acetic acid vapor adsorbed on unpassivated W(110), molecularly adsorbed at 0.88 per nm² by rev-vdW-DF2 (remark: at best metastable, as a reacted form is lower in r2SCAN+rVV10) → shortest C(adsorbate)-W(surface) bond length 2.21 Å